Compound & Symmetry & Case & Theory & Remark & Result \\
\hline
Ga interstitial in a-Si4O5N2 & - & q = +2 e, Fermi level in mid-gap, arithmetic mean over the global-minimum sites of the cells & HSE06 on r²SCAN geometries & not checked against measurements; a learned potential made the glass; charge or spin leaves the guest in some cells & solution energy relative to an isolated Ga atom 0.14 eV \\
Hf0.5Zr0.5O2 in the tetragonal P42/nmc structure with Sr replacing 3.12% of the cations, charge-balanced by vacancies on 1.56% of the O sites & - & in-plane lattice fixed to the polar phase's (111) plane at -1% biaxial strain, most stable orientation of this phase, one Zr16Hf15SrO63 special quasirandom structure & r²SCAN & not checked against measurements; the tetragonal cell is distorted, and is tetragonal only on average & ⟨ε_∞⟩ 4.84 \\
Si(110) covered by a monolayer of hydrogen (one atom bound to each uppermost Si) & - & reaction Si2H6 → SiH2(SiH3)* + H* (opening one of the surface's Si-Si bonds), 1.25 nm² surface unit cell, gas-phase pressure of 10 Pa & transition-state theory on ωB97M-V//r²SCAN+rVV10 & r2SCAN+rVV10 missed its lab check on sticking probabilities; with estimated vibrations & log10 of the rate constant from the adsorbed state in s⁻¹ at 250 °C -15.5 \\
SiBr2Cl2 adsorbed on the Si-terminated (112) surface of tetragonal WSi2 & - & - & r²SCAN+rVV10//rev-vdW-DF2 & the same calculation in rev-vdW-DF2 missed its lab check on binding energies & adsorption free energy in the harmonic approximation at 200 °C and 10 Pa 0.80 eV; adsorption free energy in the harmonic approximation at 300 °C and 10 Pa 1.06 eV; adsorption free energy in the harmonic approximation at 400 °C and 10 Pa 1.32 eV \\
the gas-phase dissociation SiCl3(dmp)⁺ → SiCl2(dmp)⁺ + Cl & - & dmp: 3-dimethylaminopropyl & ωB97M-V//ωB97X-D3(BJ) & not checked against measurements & dissociation energy (T = 0 K) 1.31 eV \\
β-Si3N4(0001) surface with 6.0 NH2 groups and 6.0 NH groups per nm² & - & etch step (*N)2(*NH)GeF + HF(g) → (*N)2GeF2···*NH2 (HF adding across the Ge-N back bond (to *NH); Ge in place of the reacting Si atom), 1.50 nm² slab model & HSE06-D3(BJ)//r²SCAN+rVV10 & - & calculated band gap of the thin slab before the reaction step, including surface states 4.38 eV; position of the slab's highest filled level prior to reaction, with the vacuum level set to zero -5.09 eV; position of the slab's lowest empty level prior to reaction, with the vacuum level set to zero -0.70 eV; calculated E_g of the thin slab at the TS, surface states included 4.63 eV; calculated band gap of the thin slab with adsorbed products, including surface states 4.50 eV \\
α-quartz SiO2 & P3221 & complex of a vacant oxygen site and a germanium-on-silicon substitution, charge -1, spin 1/2, about C1 symmetry, nucleus: Si with 3 O at 1.64 to 1.66 Å and 1 Ge at 2.62 Å, 2.62 Å from the atom with the most spin & PBEsol on HSE06 geometries & a lower, rearranged state exists; the isotropic part lacks core polarization & isotropic ²⁹Si hyperfine parameter A_iso -933 MHz; ²⁹Si anisotropic hyperfine parameter b (with A∥ = a + 2b) -29.8 MHz \\
cubic Y2O3 & - & complex of a vacant oxygen site and a vacant oxygen site, charge -1, spin 1/2, about C2 symmetry, nucleus: O with 4 Y at 2.22 to 2.32 Å, 4.58 Å from the atom with the most spin, mean of 2 alike & DD-PBE0 on HSE06 geometries & - & isotropic part of the ¹⁷O hyperfine tensor -4.82 MHz; ¹⁷O dipolar hyperfine coupling T (A∥ = a_iso + 2T) -0.86 MHz; ¹⁷O NQCC -0.69 MHz; net unpaired spin inside the atomic Voronoi polyhedron 0.021 electrons \\
bare Ge(100), with buckled dimers (p(2×2)) & - & reaction HfCl4 → HfCl3* + Cl* (dissociative adsorption), lateral cell area of 1.28 nm² & r²SCAN+rVV10 & - & d(Hf–Ge) at the TS (bond formed) 2.66 Å; d(Cl–Ge) at the TS (bond formed) 2.23 Å; transition-state interatomic distance of the Hf–Cl bond broken in the reaction 3.67 Å; lower limit of the transition-state imaginary frequency 30 cm-1 \\
tetragonal (P42/nmc) ZrO2 & - & clamped to the polar phase's (001) plane at -1% biaxial strain, in its own lowest orientation & r²SCAN & the same calculation in r2SCAN+rVV10 missed its lab check & average clamped static dielectric constant 49.5; out-of-plane static dielectric constant (constant strain, c axis in plane) 69.2; lowest principal static dielectric constant at constant strain 17.9; intermediate principal static dielectric constant at constant strain 61.3; ε_max^S (static, largest principal value) 69.2 \\
wurtzite GaN with 16.7% Y on the cation sublattice & - & (0001) layer biaxially strained by +2%, one Ga40Y8N48 quasirandom cell, no configurational averaging & r²SCAN+rVV10 & - & density 5.753 g/cc; effective polar phonon frequency perpendicular to c 493 cm-1; effective IR-active phonon frequency for E ∥ c 436 cm-1 \\
gaseous MoCl3(OEt) & - & name: trichloro(ethoxo)molybdenum & ωB97X-D3(BJ) & - & zero-point energy 2.034 eV \\
aqueous conversion of [Ni(NO3)(OH)(H2O)4] (octahedral, triplet, ligand bound by 1 O) to [Ni(NO3)(OH)(H2O)3] (square pyramidal, triplet, ligand bound by 1 O) & - & balanced by liquid water; ligand, in any protonation state: nitrate & ωB97M-V/SMD//B3LYP-D4 with no outer waters & not checked against measurements & ΔG⦵ at 25 °C 12.9 kJ mol⁻¹ \\
clean Mo(110) & - & surface Mo atom (bonded to 10 Mo, and to F of the adsorbate; level with the adsorbate-free surface's top heavy atom; one of 4 alike) beside intact adsorbed MoF6, adsorbed at a surface density of 0.89 × 10¹⁴ per cm² & r²SCAN on r²SCAN+rVV10 geometries & at best metastable, as a reacted form is lower & ground-state Bader charge of Mo 0.20 e; Bader charge of Mo with the core hole (hole charge included) -0.22 e; spread of the Mo 3d5/2 initial-state shifts across like atoms (highest minus lowest) 0.20 eV \\
polar dissociation of an isolated TeO2(OH)2 molecule to TeO(OH)2⁺ and O⁻ by electron impact & - & - & CCSD(T)//ωB97X-D3(BJ) & not checked against measurements & 0 K thermochemical limit for the reaction 11.02 eV \\
As + Rh system (two neutral atoms in free space) & - & lowest electronic state found, head-on collision, vs. center-of-mass energy & scalar-relativistic Hartree-Fock & not checked against measurements & closest-approach distance at 3 eV 1.850 Å; closest-approach distance at 10 eV 1.611 Å; closest-approach distance at 30 eV 1.372 Å; closest-approach distance at 100 eV 1.115 Å; closest-approach distance at 300 eV 0.876 Å; closest-approach distance at 1000 eV 0.630 Å \\
a shorted capacitor of polar (Pca21) Hf0.5Zr0.5O2 (001) between B-ended ZrB2(0001) electrodes & - & 8 cation planes thick, ordered alloy, AlB2-type ZrB2 strained to fit the film, abrupt single-domain model, polarization counted from cubic fluorite & HSE06 band edges on the r²SCAN+rVV10 line-up & this method missed its lab check & electron barrier height for polarization directed away from the interface 2.39 eV; n-type Schottky barrier with polarisation pointing towards the interface 2.78 eV; hole barrier height for polarization directed away from the interface 3.42 eV; hole injection barrier at the electrode to which the polarization points 3.03 eV \\
TiBr2* + H* -> TiBr* + HBr* step on the Si-terminated C54-TiSi2(111) slab & - & - & rev-vdW-DF2 & this method missed its lab check & E_a relative to separately adsorbed reactants 1.42 eV \\
S diffusion along the Σ3(111)[1-10] symmetric tilt GB in fcc Cu & - & - & GGA-PBEsol & the same calculation in r2SCAN missed its lab check & [1-10] diffusion activation energy, migration plus any defect formation 1.61 eV; [11-2] diffusion activation energy, migration plus any defect formation 1.61 eV; minimum activation energy over directions, referenced to bulk diffusion 0.00 eV; Q_gb − Q_v + E_seg (minimum over directions, E_seg < 0 for segregation) -0.01 eV \\
the aqueous cleavage of the Si-N bond of Si(NH2)F2-NH2 (a cluster model of silicon nitride) by HF2⁻ & - & 3 further explicit waters, etchant at 1 mol/L, associative path & r²SCAN-D4/SMD//B3LYP-D4 & this method missed its lab check & G_rel of the 3rd intermediate (adduct, T = 25 °C, zero at isolated reactants) -60.6 kJ mol⁻¹; ΔG_TS4 relative to the sum of the isolated reactants (Si-N scission, T = 25 °C) -30.1 kJ mol⁻¹; Gibbs free energy change from the separated reactants to the product complex at 25 °C -109.7 kJ mol⁻¹ \\
gas-phase dissociative ionization e⁻ + SiCpF → SiCp + F⁺ + 2 e⁻ & - & - & B2GP-PLYP-D3(BJ)//ωB97X-D3(BJ) & not checked against measurements & 0 K thermochemical limit for the reaction 23.66 eV \\
cubic ZnO (100) slab model (rock salt, Fm-3m, 12 cation layers, no substrate) & - & clean surface & r²SCAN+rVV10 & not checked against measurements & mean interplanar spacing of cation planes 1 and 2 over both film surfaces, indexed from each surface inwards 2.090 Å; mean interplanar spacing of cation planes 2 and 3 over both film surfaces, indexed from each surface inwards 2.142 Å; mean interplanar spacing of cation planes 3 and 4 over both film surfaces, indexed from each surface inwards 2.129 Å; mean interplanar spacing of cation planes 4 and 5 over both film surfaces, indexed from each surface inwards 2.129 Å; mean interplanar spacing of cation planes 5 and 6 over both film surfaces, indexed from each surface inwards 2.130 Å; mean interplanar spacing of cation planes 6 and 7 over both film surfaces, indexed from each surface inwards 2.132 Å \\
reaction Ru(cymene)(chd)* → Ru(cyclo[CH2CHCHCHCHCH])(cymene)* + H* on Ru(0001) precovered with 3.8 NH per nm² & - & 1.59 nm² cell, chd: 1,3-cyclohexadiene, cymene: p-cymene & RPBE//rev-vdW-DF2 & any barrier to entering the layer is left out & transition-state energy referenced to the vapour-phase reactant 2.17 eV \\
the reaction AlH(CH3)2* → AlH(CH3)* + CH3* on Al/Sc-terminated Al3Sc(111) precovered with 16.4 Al per nm² & - & 1.16 nm² cell & r²SCAN+rVV10//rev-vdW-DF2 & the same calculation in rev-vdW-DF2 missed its lab check on clean surfaces' barriers; the surface itself rearranges; an adsorbed state may be short-lived; counts from the reactant's rearranged layer & reverse reaction barrier with respect to separately adsorbed products 0.16 eV \\